Computed values

cubic Au2CuSn (Fm-3m, no. 225) / LDA / N(E) within ~0.2 eV of E_F 0.263 states/eV per atom / mean Fermi velocity ⟨v_F⟩ 9.503 10⁵ m/s
tetragonal HfPd2In (P4/mmm, no. 123), -1.5% uniaxial strain along [100] / MS-PBEl / N(E) within ~0.2 eV of E_F 0.471 states/eV per atom / mean Fermi velocity ⟨v_F⟩ 4.505 10⁵ m/s / E_strain 0.993 meV/atom / axial stress under uniaxial loading (tensile positive) -1.015 GPa
cubic MnRhPdGa (F-43m, no. 216) / PBEsol+SOC / N(E) within ~0.2 eV of E_F 0.570 states/eV per atom / largest on-site spin moment 3.714 Bohr magnetons / largest magnitude of the atomic orbital moment μ_L 0.017 Bohr magnetons
monoclinic Ag2Sb2SeS5 (Cm, no. 8), at 3 GPa / rMS-RPBEl / N(E) within ~0.2 eV of E_F 0.495 states/eV per atom
orthorhombic RuRhNiAg (Cmm2, no. 35) / GGA-PBEsol / N(E) within ~0.2 eV of E_F 1.459 states/eV per atom / mean Fermi velocity ⟨v_F⟩ 2.552 10⁵ m/s
rhombohedral Au3Cu2 (R-3m, no. 166) / HSE / N(E) within ~0.2 eV of E_F 0.236 states/eV per atom
orthorhombic FePtPd3Ir3 (Pmm2, no. 25), on the lattice of FePtPd3Ni3 / r²SCAN / N(E) within ~0.2 eV of E_F 0.847 states/eV per atom / spin polarization around the Fermi energy -1.74 % / largest on-site spin moment 3.188 Bohr magnetons
orthorhombic HfMnCoPt (Pmmm, no. 47), +1% biaxial strain in the (001) plane / optB86b-vdW / N(E) within ~0.2 eV of E_F 0.670 states/eV per atom / mean Fermi velocity ⟨v_F⟩ 3.480 10⁵ m/s / spin polarization around the Fermi energy -62.31 % / largest on-site spin moment 3.045 Bohr magnetons